crystal; symmetry; case; expt.; method; remark; result
tetragonal Sc2PBr; P4/mmm, No. 123; under an applied pressure of 12 GPa; -; PBEsol; -; volume 16.2 A^3/atom
tetragonal Ti2LaKO6; I-42m, No. 121; -; -; PBEsol; -; "volumetric mass density 5.234 g/cm3; mean distance to the closest neighbouring atom 2.079 Å; lattice parameter a 5.466 Å; lattice parameter c 7.851 Å; average distance from the K site to its 12 nearest neighbors 2.756 Å"
InB2P3; P-6m2; -; -; LDA; doubtful: it includes the strain energy of another functional's geometry; E_f 0.26 eV/atom
tetragonal ordered Rb0.6Na0.4Br; I4/mmm, No. 139; -; -; r2SCAN0; -; calculated electronic band gap 6.05 eV
orthorhombic Bi2AuSb2; Aea2, No. 41; -; -; MACE-MPA-0 (machine-learned potential); -; softest optical mode frequency at q = 0 (negative if unstable) 14.59 cm⁻¹
monoclinic PdTiSi2; P2_1/m, No. 11; under an applied pressure of 9 GPa; -; PBEsol; -; "distance from Ti to its farthest first-shell neighbor 2.676 Å; ΔV/V0 -5.291 %"
rhombohedral AlGaO3; R3, No. 146; -; -; PET-OMat-S (machine-learned potential); -; volume 9.8 A^3/atom
ordered Ga0.5Al0.5Te; -; nanosheet, ε_biax = +1.6% in plane; -; PBEsol+SOC; doubtful; ionization energy 5.37 eV
raspite-type WPbO4; -; +1% [100] uniaxial strain; -; PBE; -; "hole conductivity effective mass (directional harmonic mean) 0.767 mₑ; energy relative to the unstrained structure 0.148 meV atom⁻¹; stress along the uniaxial loading direction (positive for tension) 0.467 GPa"
trigonal ordered Hf0.5Zr0.5SSe; P3m1, No. 156; under biaxial strain of +2.4% in the (0001) plane; -; PBE+D3(BJ); -; calculated electronic band gap 0.56 eV
orthorhombic Al4P2AsBi; Pmm2, No. 25; under an applied pressure of 1.5 GPa; -; PBEsol; -; calculated electronic band gap 0.00 eV
monoclinic ordered Hf0.5Ti0.5NbN2; P2/m, No. 10; -; -; PET-OMat-S (machine-learned potential); -; softest optical mode frequency at q = 0 (negative if unstable) -187.0 cm⁻¹
Cs2KCo3F9; P63/mmc; -; -; PBE+U; -; E_f -2.63 eV/atom
tetragonal Ni2GdB2C; I4/mmm, No. 139; -; -; PBEsol; -; "electronic DOS in a window of about ±0.2 eV centered on the Fermi energy 0.457 states/eV per atom; electron spin polarization in an energy window around EF -10.93 %; maximum local spin moment 6.764 μ_B"
RhIrO4; Cmmm; at 4 GPa; -; r²SCAN; -; calculated electronic band gap 0.00 eV
rhombohedral AlBP2; R3m, No. 160; -; -; GW (G0W0 from PBE); -; calculated electronic band gap 1.18 eV
rock salt SnTe; -; -; longitudinal speed of sound = 3.23 km/s (298 K), transverse speed of sound = 1838 m/s, Debye temperature = 140 K (cubic); PBE; -; "polycrystalline longitudinal elastic wave velocity vl 3.537 km s⁻¹; vt (polycrystal) 2.067 km s⁻¹; ΘD (elastic) 213.4 K"
tetragonal Ni2Nb8SiSb; P422, No. 89; -; -; r²SCAN; -; volume 16.8 A^3/atom
tetragonal Ta5Ge3; I4/mcm, No. 140; -; a = 6.6, c = 12.01 Å (α, tetragonal); PBEsol; -; "lattice parameter a 6.601 Å; lattice parameter c 11.97 Å; volumetric mass density 14.30 g/cm3; mean distance to the closest neighbouring atom 2.621 Å; minimum first-shell coordination distance d_min of Ge 2.544 Å; distance from Ge to its farthest first-shell neighbor 2.993 Å"
hexagonal InSb; P6_3mc, No. 186; cell parameters taken from GaSb; unstrained InSb (F-43m): band gap = 0.17 eV (298 K, direct); B3LYP; -; calculated min. direct gap 1.593 eV
orthorhombic WTa2; Fmmm, No. 69; +1.5% strain along [100], no Poisson relaxation; -; PET-OMAD-S (machine-learned potential); -; "energy relative to the unstrained structure 3.132 meV atom⁻¹; stress along the uniaxial loading direction (positive for tension) 3.893 GPa"
tetragonal Ti2GaCuO6; P4/mmm, No. 123; -; -; PBE; -; E_f -1.70 eV/atom
FeTe; -; nanosheet; -; PBEsol; -; magnetic moment 1.17 μB per atom
cubic Sr4SiIBr3; P-43m, No. 215; -; -; rSCAN; -; hole conductivity effective mass (directional harmonic mean) 0.502 mₑ